Computed values

gadolinium iron garnet (Gd3Fe5O12) by HSE06 hybrid DFT -> calculated direct gap Eg^dir 3.23 eV
C10H14N2O2S (P-1) by r2SCAN meta-GGA -> band gap Eg neglecting spin-orbit coupling (r2SCAN) 3.89 eV